Simulation summary

## NH3_ads → NH2_ads + H_ads on aluminum-terminated theta-phase CuAl2(001)
r2SCAN+rVV10//rev-vdW-DF2 results
remark: not checked against measurements
reaction energy (each species adsorbed separately): -0.56 eV

## orthorhombic Pca2₁ Hf0.5Zr0.5O2, (111) film, in-plane biaxial strain -1%, a single quasi-random Hf16Zr16O64 configuration
LDA results
remark: not checked against measurements
mean static permittivity (at fixed strain): 22.1
static permittivity normal to the film (at fixed strain): 22.8
mean optical permittivity: 5.34
static permittivity along the long axis a (at fixed strain): 19.6
static permittivity along b (at fixed strain): 24.2
static permittivity along the polar axis c (at fixed strain): 22.5

## diamond cubic Si in Fd-3m, zinc–oxygen complex (Zn_Si–O_i), most stable geometry for each charge state
HSE06 results
change in formation energy at a hydrostatic volume change of +1.5% (charge -1, Fermi level at the valence band top): -125 meV
change in formation energy at +2% biaxial strain in the (001) plane in the most favourable orientation (charge -1, Fermi level at the valence band top): -444 meV
change in formation energy at +1% strain under uniaxial stress along [110] in the most favourable orientation (charge -1, Fermi level at the valence band top): -158 meV

## reduced-density amorphous InGaZnO4 (ρ = 5.24 g cm⁻³), O atom (bonded to 2 Ga and 1 Zn at 1.84 to 2.14 Å), defect-free, melt-quenched sample 2
r²SCAN results
remark: such values missed their lab check; a learned potential made the glass
quadrupole coupling C_Q of ¹⁷O: -5.55 MHz
field-gradient asymmetry η: 0.50

## initially clean W(110) after adsorption of 4.7 O atoms per nm², removal of one surface atom as W(g), surface unit cell of 0.85 nm²
r2SCAN+rVV10 results
remark: not checked against measurements; an upper bound
removal energy (at the easiest site found, with any ligands taken from the surface): 9.59 eV

## the reaction TiF* → Ti* + F* on Al-terminated Al3Ti(110)
RPBE//rev-vdW-DF2 results
activation barrier from the adsorbed reactant: 1.22 eV

## the gas-phase dissociative electron attachment e⁻ + InMe2Ph → InMe2⁻ + Ph
B2GP-PLYP-D3(BJ)//ωB97X-D3(BJ) results
remark: not checked against measurements
thermochemical threshold energy at 0 K: 2.02 eV

## reaction Ir(hfac)* + O* → Ir(CF3C(O)CC(CF3)O)* + OH* on Ir(211), hfac: hexafluoroacetylacetonate
rev-vdW-DF2 results
remark: this method puts whole depositions too far uphill
reaction energy (each species adsorbed separately): 0.08 eV

## CH3C(O)2CHC(CH2)O* + O* -> CH3C(O)2CHC(CH)O* + OH* on Mo (110)
r2SCAN+rVV10//rev-vdW-DF2 results
remark: not checked against measurements
reaction energy (each species adsorbed separately): 0.96 eV

## bare Ru(0001), C atom (in CH3; bonded to 3 H, and to 3 Ru of the surface) of the adsorbed product of the step GaMe3 → GaMe2* + Me*, coverage 0.99 per nm²
r2SCAN on r2SCAN+rVV10 geometries results
remark: the product may have lower forms
Bader charge of C (ground state): -0.44 e
Bader charge of C (with the core hole, counting its charge): -1.20 e
adsorbate's gain of Bader electrons with the core hole (which overstates the charge transfer): 0.71

## amorphous SiO2 with 4.1 OH/nm², reaction CHO2* + H2 → HCOOH + H* at a full inhibitor layer of HCOOH (bound by HCOOH + OH* → CHO2* + H2O; 4.1 per nm²), 1.45 nm² surface unit cell
r2SCAN+rVV10 results
remark: one patch of a glass that a learned potential made; the slab has a lower form
length of the new H-Si bond in the product: 1.46 Å

## bare anatase TiO2(101) slab, etch step Br2(g) → Br (on 1 O) + Br (on 1 Ti) (Br2 breaking its Br-Br bond), 1.16 nm² supercell
rev-vdW-DF2//r2SCAN+rVV10 results
remark: not checked against measurements; a lower path may exist
activation barrier (from the adsorbed state): 1.11 eV
transition-state energy (relative to the separated reactants): 0.66 eV
reverse barrier: 0.31 eV
overall barrier (largest rise from any state to a later one): 1.11 eV